Calculated properties

- Pd3Bi2As2 [P21/c]: r²SCAN density of states at the Fermi energy including spin-orbit interaction 0.48 per eV per atom